Simulation summary

| Compound | Symmetry | Method | V/N [Å^3/atom] |
|---|---|---|---|
| Al3Ru2 | #139 | DFT (r2SCAN) | 13.5 |
| Li3AcBi2 | P-3m1 | hybrid DFT (HSE06) | 25.6 |